Simulation summary

Compound & Space group & System & Theory & Remark & Result \\
\hline
CaSiN2 & No. 33 & - & DFT (r2SCAN) & - & volumetric mass density 3.23 g cm⁻³; E_hull (compound itself excluded from the hull) 21 meV atom⁻¹; cohesive energy (E_coh) 5.51 eV atom⁻¹ \\
IrSiSe & No. 14 & - & DFT (r2SCAN) & - & volumetric mass density 9.55 g cm⁻³; E_hull (compound itself excluded from the hull) -30 meV atom⁻¹; cohesive energy (E_coh) 5.42 eV atom⁻¹ \\
ScC (scandium carbide) & No. 15 & - & isotropic Eliashberg theory in PBEsol & - & isotropic Eliashberg T_c 4.0 K \\
RbSbF4 & Ama2 & (111) surface & DFT (r2SCAN) & - & surface energy per unit area 0.16 J m⁻² \\
PdAs2O6 & P-31m & - & DFT (r2SCAN) & - & volumetric mass density 6.15 g cm⁻³ \\
GaGe2Si4As & R3m & temperature: 300 & DFT (r2SCAN) & - & lattice contribution to the c-axis thermal conductivity at 300 K from Boltzmann transport theory at the r2SCAN level 35.73 W/(m·K) \\
MgAl2S4 & Fd-3m & - & DFT (r2SCAN) & - & B_0 87 GPa \\
Li3Zr2TiRh3Sn2Ge & No. 44 & - & r²SCAN+rVV10 & - & magnetic moment 0.00 μB per atom \\
CsLuW2O8 & P-3m1 & - & hybrid DFT (HSE06) & - & calculated energy band gap 6.25 eV \\
ThCr2Si2-type BaRu2As2 & - & (001) surface plane & DFT (r2SCAN) & - & surface energy per unit area 0.69 J m⁻² \\
Pr2BC2 & I4/mmm & - & DFT (r2SCAN) & - & volumetric mass density 6.32 g cm⁻³; E_hull (compound itself excluded from the hull) -14 meV atom⁻¹; density of states at the Fermi level 0.26 per eV per atom \\
intermetallic Y2Fe3Co & No. 166 & double counting: fixed, bands: r2scan, kelvin: 600, wavelength: 5000 & r²SCAN+DMFT at 600 K with a fixed double counting, paramagnetic, from the conductivity under 0.5 eV & - & plasma energy ħω_p from σ_1(ω) below 0.5 eV in dynamical mean-field theory 4.22 eV \\
Sc3HfN4 & Cmmm & - & DFT (r2SCAN) & - & Fermi velocity (RMS average) 8.80 10⁵ m/s; plasma frequency for light polarized along a 5.23 eV; plasma frequency along the b axis 5.02 eV; ω_p (E ∥ c) 5.22 eV \\
Nb5TcNi2B6 (niobium technetium nickel boride) & No. 38 & - & DFT (r2SCAN) & - & rigidity modulus 194 GPa; modulus of elasticity 473 GPa \\
NiVO3 (nickel vanadium oxide) & No. 2 & double counting: following, bands: r2scan, kelvin: 600, wavelength: 633 & r²SCAN+DMFT at 600 K with a U on the anions, paramagnetic, from the conductivity under 0.5 eV & as a metal, which may be false & plasma energy ħω_p from σ_1(ω) below 0.5 eV in dynamical mean-field theory 0.43 eV \\
KCaWReO8 & No. 13 & temperature: 300 & Boltzmann equation in PET-MAD, on a structure that the potential relaxed and DFT didn't & - & mean lattice thermal conductivity κ_L at 300 K (BTE, machine learning potential) 1.07 W/(m·K); κ_L along the highest-κ_L direction (BTE, MLIP, 300 K) 1.43 W/(m·K); LTC in the most thermally resistive direction at 300 K from the phonon Boltzmann equation with MLIP force constants 0.66 W/(m·K); max/min LTC anisotropy at 300 K (MLIP-BTE) 2.17; MLIP-BTE average κ_lat at 300 K with no isotope scattering 1.07 W/(m·K); MLIP-BTE average phonon linewidth normalized by frequency at 300 K 5.19 % \\